DFT results

DFT-PBEsol run on CuSi3Sr (space group I4mm) finished: average volume per atom = 17.5 Å3/atom
DFT (LDA) run on AgAlMg2Se4 (space group I-42m), (001)-plane biaxial strain: +2.4%, cell clamped out of plane finished: calculated direct band gap = 1.540 eV
DFT-PBEsol run on B19 WIr (space group Pmma), -1.5% biaxial strain in the (010) plane finished: lowest ω_opt(Γ) (< 0 if imaginary) = 107.6 cm⁻¹
DFT-PBEsol run on hexagonal gallium sesquisulfide (space group P6_1), -2% biaxial strain parallel to (0001) finished: lowest ω_opt(Γ) (< 0 if imaginary) = 42.19 cm⁻¹, average ε_∞ = 6.514, n_∞ (orientational average) = 2.552, n_e − n_o = 0.035; vs observed: unstrained Ga2S3 (β, monoclinic, Cc): size of the birefringence = 0.0239 (single crystal); unstrained Ga2S3 (γ, F-43m): electronic permittivity = 5.8 (298 K, infrared reflectivity)
DFT (r2SCAN) run on AgCl4MgRb (space group I4mm) finished: lowest ω_opt(Γ) (< 0 if imaginary) = -65.05 cm⁻¹, average ε_∞ = 2.861, n_∞ (orientational average) = 1.692, n_e − n_o = 0.019
PET-OMAD-S (machine-learned potential) run on Ag2BeS4Sn (space group I-42m) finished: elastic stiffness coefficient c44 = 30.02 GPa, Poisson's ratio (Hill) = 0.349, polycrystalline longitudinal elastic wave velocity v_l = 4.497 km s⁻¹, polycrystalline shear wave velocity = 2.163 km s⁻¹, Debye temperature derived from elastic moduli = 264.6 K
DFT (r2SCAN) run on O5SnW (space group Amm2) finished: ρ = 6.518 g/cm3, mean NN distance = 1.894 angstrom, unit-cell parameter a = 3.808 angstrom, unit-cell parameter b = 3.795 angstrom, cell length c = 13.49 angstrom, average distance from the Sn site to its 6 nearest neighbors = 2.100 angstrom
r2SCAN+D3(BJ) run on BaIrO2 (space group Cmcm) finished: average volume per atom = 17.0 Å3/atom
rVV10 run on Bi4S3Sb2 (space group P-3m1), +1.5% biaxial strain parallel to (0001) finished: calculated electronic band gap = 0.32 eV
PET-OMat-S (machine-learned potential) run on Al3Hf2Ta2 (space group P6/mmm) finished: elastic stiffness coefficient c44 = 82.76 GPa, Poisson's ratio (Hill) = 0.238, polycrystalline longitudinal elastic wave velocity v_l = 4.929 km s⁻¹, polycrystalline shear wave velocity = 2.889 km s⁻¹, Debye temperature derived from elastic moduli = 365.2 K
hybrid DFT (HSE06) run on SrMoF6 (space group I4/m), +2% uniaxial strain along [110] finished: largest atomic spin magnetic moment = 1.737 μ_B
hybrid DFT (HSE06) run on Cd2Mg3S2Te3 (space group R3m), (0001)-plane biaxial strain: +2%, cell clamped out of plane (remark: without LO-TO splitting) finished: highest phonon wavenumber at q = 0 (without LO–TO splitting) = 304 cm⁻¹
WC run on WPtGe (space group P4/nmm) finished: mean density of states in a window of roughly ±0.2 eV centred on E_F = 0.684 states/eV per atom
GW (G0W0 from PBE) run on Al6As7Ga (space group R3m) finished: calculated electronic band gap = 1.76 eV
DFT (r2SCAN) run on Rh3As2 (space group P-3m1) finished: lowest ω_opt(Γ) (< 0 if imaginary) = 79.13 cm⁻¹
r2SCAN+SOC run on SSeTe2Zn4 (space group Cm) finished: directional harmonic mean hole mass ⟨1/m_h*⟩⁻¹ = 0.218 m₀
N12-SX run on BiSb2ScTe6 (space group R3m) finished: calculated electronic band gap = 0.84 eV
DFT-PBEsol run on LaRhSi3 (space group Fmm2) finished: mean density of states in a window of roughly ±0.4 eV centred on E_F = 0.338 states/eV per atom, maximum zone-centre phonon frequency ω_max of the modelled cell = 408.0 cm⁻¹
DFT (r2SCAN) run on BrCuGa2S3 (space group Cm) finished: unit-cell parameter a = 12.49 angstrom, unit-cell parameter b = 3.700 angstrom, cell length c = 6.635 angstrom, ρ = 4.155 g/cm3, mean NN distance = 2.280 angstrom, β (conventional cell) = 98.89 degrees
PET-MAD-S 1.6 (machine-learned potential) run on Mo4B2SnGe (space group P-6m2) finished: VRH shear modulus G = 110.3 GPa, E_VRH = 276.1 GPa, elastic stiffness coefficient c11 = 313.3 GPa, elastic stiffness coefficient c12 = 107.2 GPa, elastic stiffness coefficient c13 = 127.3 GPa, elastic stiffness coefficient c33 = 312.8 GPa
DFT-PBEsol run on C2MoN2Nb3 (space group P3m1) finished: intrinsic resistivity at 300 K = 26.2 micro-ohm cm
hybrid DFT (HSE06) run on NaScTe2 (space group P63/mmc) finished: enthalpy of formation = -1.38 eV atom⁻¹
WC run on CuIr3 (space group R-3m), lattice parameters set to Ir3Pt values finished: mean density of states in a window of roughly ±0.2 eV centred on E_F = 0.877 states/eV per atom, average electron speed at the Fermi level = 5.165 10⁵ m/s
DFT-PBEsol run on BiCo (space group P6_3/mmc), lattice parameters set to CoSb values finished: magnetization M = 0.00 μB per atom
DFT-PBEsol run on AuPd2SbSn (space group P3m1) finished: average volume per atom = 19.4 Å3/atom
DFT-PBEsol run on LaMo2Si2N (space group I4/mmm) finished: mean density of states in a window of roughly ±0.2 eV centred on E_F = 0.426 states/eV per atom, Drude plasma energy ħω_p averaged over directions = 2.962 eV, ab-plane unscreened plasma frequency = 3.478 eV, bare c-axis plasma frequency ω_p,c = 1.455 eV, product of resistivity and electron mean free path, averaged over directions = 23.30 10⁻¹⁶ Ω m², (ρλ)_ab = 17.10 10⁻¹⁶ Ω m²
AM05 run on AgK5O2Te (space group P4/mmm) finished: electron band mass = 0.53 m₀
DFT (r2SCAN) run on CoNi3Rh2Zn6 (space group Immm) finished: ρ = 9.495 g/cm3, mean NN distance = 2.476 angstrom, unit-cell parameter a = 4.093 angstrom, unit-cell parameter b = 5.798 angstrom, cell length c = 12.28 angstrom, mean interatomic distance between rhodium and its 8 nearest neighbouring atoms = 2.531 angstrom
PET-MAD-S 1.6 (machine-learned potential) run on Al4Se3S2 (space group C2/m) finished: average volume per atom = 19.5 Å3/atom
DFT (r2SCAN) run on wolframite-type indium vanadate (space group P2/c) finished: relative total energy (Cmcm phase taken as zero) = 56.73 meV per atom
DFT-PBEsol run on DyNaS2 (space group R-3m) finished: average volume per atom = 22.0 Å3/atom
DFT-PBEsol run on Mg2HgZnS4 (space group I-42m) finished: average volume per atom = 22.3 Å3/atom